Computed values

Q: What does r²SCAN give for the (10-11) face of rhombohedral LiCuTa2O6 [R3]?
A: The surface energy σ is 1.1 J/m².

Q: What does r²SCAN give for the (1 1 0) face of monoclinic Ag2In2GeSe6 [Cc] (remark: may be polar)?
A: The surface energy σ is 0.3 J/m².

Task: estimate the r²SCAN+rVV10 result for the (150) surface of CsEr2Ag3Te5 [Cmcm].
Answer: surface energy σ 0.4 J/m²

Q: What does r²SCAN give for the (0 1 0) face of triclinic Ni8GeSi7 [P-1] (spin-unpolarized)?
A: The surface energy σ is 1.8 J/m².

Task: estimate the r²SCAN result for the (0 1 0) face of monoclinic Mg3Te2Se [Cc].
Answer: surface energy σ 0.4 J/m²

Q: What does r²SCAN give for the (-1 1 1) face of triclinic La17Sc6MoO36 [P1] (remark: may be polar)?
A: The surface energy σ is 1.1 J/m².

Task: estimate the r²SCAN+rVV10 result for the (20-21) face of hexagonal Li3Ag3Sn [P63/m].
Answer: surface energy σ 1.0 J/m²

Q: What does r²SCAN give for the (0 0 1) face of orthorhombic Nb3Pd [Cmmm]?
A: The surface energy σ is 1.9 J/m².

Task: estimate the r²SCAN result for the (10-17) face of rhombohedral K5CuSb2 [R-3m] (remark: perhaps lowered by a distortion).
Answer: surface energy σ 0.4 J/m²

Q: What does r²SCAN give for the (105) surface of TiBe4 [I4/mmm]?
A: The surface energy σ is 2.3 J/m².

Task: estimate the r²SCAN result for the (1 0 0) face of tetragonal Pr2Pd2Ag [P4/mbm].
Answer: surface energy σ 1.1 J/m²

Task: estimate the rev-vdW-DF2 result for the (1 0 -3) face of monoclinic HfTe3 [P21/m] (remark: perhaps lowered by a distortion).
Answer: surface energy σ 0.3 J/m²